At the LAK on r²SCAN geometries level, an O atom (neighbours Ga at 1.86 Å (which has 4 O), Ga at 1.90 Å (4 O), In at 2.18 Å (5 O); 2.46 Å from the defect) at an O vacancy (charge 0; the missing O was bonded to 3 In; nearest metals In at 1.6 Å, In at 2.0 Å, In at 2.2 Å, Ga at 3.0 Å and Zn at 3.2 Å) in amorphous In-Ga-Zn-O (In:Ga:Zn = 4:2:3) (remark: such values missed their lab check; a learned potential made the glass) shows a NQCC C_Q for ¹⁷O of 4.15 MHz and a ηQ of 0.42.

According to HSE06 on r²SCAN geometries, an O atom (of a hydroxyl; neighbours Ga at 1.88 Å (which has 4 O), Ga at 2.04 Å (5 O); H at 0.966 Å; 0.97 Å from the defect) at interstitial H (charge -1; as a hydroxyl; nearest metals Ga at 2.5 Å, Ga at 2.6 Å, Ga at 2.9 Å, Ga at 3.0 Å and Zn at 3.2 Å) in amorphous In-Ga-Zn-O (In:Ga:Zn = 1:2:1) (remark: such values missed their lab check; a learned potential made the glass; metals trap two of the electrons, and in HSE06 such forms are almost never as stable as charge +1; the sign means little, as η is near 1) has a NQCC C_Q for ¹⁷O of 7.77 MHz and a ηQ of 0.84.